{"formula": "Bi2 Fe1 Mg1 O6", "sg": "R3", "xc": "r2SCAN+U", "O 2p orbital occupancy per atom": 5.1, "occupied O 2p band centre relative to the VBM [eV]": -2.86}
{"formula": "Al1 Cu2 Y3", "sg": "P4/mmm", "xc": "r2SCAN", "reflectance at 450 nm [%]": 44, "reflectance at 550 nm [%]": 49, "reflectance at 633 nm [%]": 54, "reflectance at 650 nm [%]": 52}